Calculations on the point defect O_i in Ga7AlAs8 in F-43m, #216 (chemically ordered alloy, growth conditions giving the lowest formation energy, Δμ(O) = -4.68 eV with respect to elemental O) with r2SCAN with HSE06 band edges (remark: a lower state may be missing; not checked against measurements) yield a formation energy at the VBM for charge state 0 of 3.11 eV, a formation energy at the VBM for charge state -2 of 5.66 eV and a defect formation energy at mid-gap of 3.11 eV.
With LC-ωPBE-D3(BJ)/SMD//B3LYP-D4, we obtain for breaking of the SiH(OH)-SiH2 Si-Si bond of the cyclic cluster SiH(OH)(SiH2)5 by HF2⁻ in water (amorphous silicon modelled as a ring cluster) (plus 3 explicit H2O, etchant conc. 1 M, proceeding associatively) (remark: this method missed its lab check; the change with temperature is unreliable) a log10 k (Eyring, per bond, k in s⁻¹, 80 °C, 1 M etchant) of -0.1.
Calculations on one S atom filling a single Si vacancy in the uppermost plane of the Co/Si-terminated CoSi2 (110) facet with BEEF-vdW on rescaled rev-vdW-DF2 geometries (remark: the same calculation in rev-vdW-DF2 missed its lab check on pure metals) yield a substitution energy of S for Si (S referenced to gas-phase H2S minus H2, Si to solid Si) of -0.50 eV and an energy change on moving the impurity to this site from an equivalent site 3.8 Å below the surface of -1.51 eV.
Calculations on the reaction N(surface) + H2O(g) + 1/2 H2(g) → O(surface) + NH3(g) on initially pristine ZrN (100), with 4.8 N per nm² replaced by O (lateral cell area of 0.84 nm²) with rev-vdW-DF2//r2SCAN+rVV10 (remark: not checked against measurements) yield an integral reaction energy at this coverage, averaged from zero coverage of -0.27 eV and a mean energy of reaction for raising the coverage from 2.4 per nm² to this value of -0.21 eV.
Calculations on a Zn atom (bonded to 3 O and 1 H; to 4 O without the defect; 1.75 Å from the defect) at an O vacancy holding one H (charge -1; as H on metal; the missing O was bonded to 1 In, 2 Ga and 1 Zn; nearest metals Zn at 1.9 Å, Ga at 1.9 Å, In at 2.5 Å, Ga at 2.9 Å and Ga at 3.1 Å) in amorphous InGaZnO4 with r2SCAN (remark: such values missed their lab check; a learned potential made the glass; it may ionize in a larger cell; metals trap two of the electrons, and in HSE06 such forms are almost never as stable as charge +1; includes a lasting rearrangement of the glass) yield a ⁶⁷Zn NMR quadrupolar coupling parameter C_Q of 23.3 MHz and a η (EFG) of 0.40.
Calculations on an In atom (with a share of the trapped electrons; neighbours O at 2.02, 2.09 and 2.23 Å; nearest metal Ga at 2.69 Å; 1.57 Å from the defect) at an O vacancy holding one H (charge -1; as H on metal; the missing O was bonded to 3 In and 1 Ga; nearest metals In at 1.6 Å, Ga at 1.7 Å, In at 2.4 Å, In at 2.4 Å and Ga at 3.6 Å) in amorphous indium gallium oxide with an atomic In:Ga ratio of 1:1 with LAK ΔSCF on r2SCAN geometries (remark: not checked against measurements; a learned potential made the glass; metals trap two of the electrons, and in HSE06 such forms are almost never as stable as charge +1; without the cell's charged background, about 0.2 eV higher per unit of positive charge) yield an In 3d chemical shift in binding energy, referenced to the average of all In sites in the defect-free film of -0.12 eV.
Calculations on the reaction Si-O + CH3OH → Si-OCH3 + H-O of one molecule with one Si-O bond in a-La2Si2O7 (mean of representative bonds, n = 3) with r2SCAN on r2SCAN+rVV10 geometries (remark: the same calculation in r2SCAN+rVV10 missed its lab check on reaction energies; a learned potential made the glass; the search is unsure in glasses with a metal) yield a net reaction energy E_rxn (reference: molecule in vacuum and empty glass matrix, negative values favorable) of 1.69 eV.
With a mean-field microkinetic model on r2SCAN+rVV10//rev-vdW-DF2 (worse than guessing on published processes), we obtain for thermal ALD of Ti5Si3 on Si/Ti-terminated Ti5Si3(0001) from Ti(C6H6)2, then Si2H6 (doses: 10 Pa for 2 s then 100 Pa for 10 s, with 5 s purges) (remark: this model missed its lab check; growth from the precursor alone may be false; the model has no sink for the precursor's carbon, so any that stays limits growth; no growth of Ti5Si3, with solid SiC favoured; that may be false, as this functional puts deposition too far uphill) a net Si atom uptake per ALD cycle at 300 °C of 0.00 atoms/nm², a net Ti atom uptake per ALD cycle at 300 °C of 0.00 atoms/nm², a net Si atom uptake per ALD cycle at 400 °C of 0.00 atoms/nm² and a net Ti atom uptake per ALD cycle at 400 °C of 0.00 atoms/nm².